[LAK on r2SCAN geometries] amorphous 1:4:1 indium-gallium-zinc oxide, metal atom (of those within 4 Å) whose 1s level changes most at interstitial H (charge +1) (remark: such values missed their lab check; a learned potential made the glass; some sites include a lasting rearrangement of the glass): size of the quadrupole coupling C_Q of ⁶⁷Zn (mean over 5 sites where that is Zn) = 25.1 MHz, size of the quadrupole coupling C_Q of ⁶⁷Zn (lowest of 5 sites where that is Zn) = 10.3 MHz, size of the quadrupole coupling C_Q of ⁶⁷Zn (highest of 5 sites where that is Zn) = 44.4 MHz, scatter (1σ) of the size of the quadrupole coupling C_Q of ⁶⁷Zn (over 5 sites where that is Zn) = 14.4 MHz, size of the quadrupole coupling C_Q of ⁷¹Ga (mean over 24 sites where that is Ga) = 19.4 MHz, size of the quadrupole coupling C_Q of ⁷¹Ga (lowest of 24 sites where that is Ga) = 10.4 MHz
[LAK on r2SCAN geometries] amorphous InZnO_x (In/Zn = 1/5), metal atom (of those within 4 Å) whose 1s level changes most at interstitial H (charge +1) (remark: such values missed their lab check; a learned potential made the glass; some sites include a lasting rearrangement of the glass): size of the quadrupole coupling C_Q of ⁶⁷Zn (mean over 25 sites where that is Zn) = 25.9 MHz, size of the quadrupole coupling C_Q of ⁶⁷Zn (lowest of 25 sites where that is Zn) = 11.5 MHz, size of the quadrupole coupling C_Q of ⁶⁷Zn (highest of 25 sites where that is Zn) = 59.0 MHz, scatter (1σ) of the size of the quadrupole coupling C_Q of ⁶⁷Zn (over 25 sites where that is Zn) = 14.4 MHz, size of the quadrupole coupling C_Q of ⁶⁷Zn (mean over the 3 sites where it's bonded to 3 O) = 55.7 MHz, size of the quadrupole coupling C_Q of ⁶⁷Zn (mean over the 21 sites where it's bonded to 4 O) = 21.5 MHz
[HSE06 on r2SCAN geometries] amorphous 2:1:2 indium-gallium-zinc oxide, nearest metal to an H on metal at an O vacancy holding two H (charge 0) (remark: such values missed their lab check; a learned potential made the glass; most sites include a lasting rearrangement of the glass): size of the quadrupole coupling C_Q of ⁶⁷Zn (mean over 4 sites where that is Zn) = 23.7 MHz, size of the quadrupole coupling C_Q of ⁶⁷Zn (lowest of 4 sites where that is Zn) = 12.7 MHz, size of the quadrupole coupling C_Q of ⁶⁷Zn (highest of 4 sites where that is Zn) = 31.1 MHz, scatter (1σ) of the size of the quadrupole coupling C_Q of ⁶⁷Zn (over 4 sites where that is Zn) = 7.9 MHz
[r2SCAN] amorphous InZnO_x (In/Zn = 1/3), nearest metal to an H on metal at an O vacancy holding one H (charge +1) (remark: such values missed their lab check; a learned potential made the glass; some sites aren't minima in HSE06; some sites include a lasting rearrangement of the glass): size of the quadrupole coupling C_Q of ⁶⁷Zn (mean over 20 sites where that is Zn) = 17.6 MHz, size of the quadrupole coupling C_Q of ⁶⁷Zn (lowest of 20 sites where that is Zn) = 9.2 MHz, size of the quadrupole coupling C_Q of ⁶⁷Zn (highest of 20 sites where that is Zn) = 38.9 MHz, scatter (1σ) of the size of the quadrupole coupling C_Q of ⁶⁷Zn (over 20 sites where that is Zn) = 6.6 MHz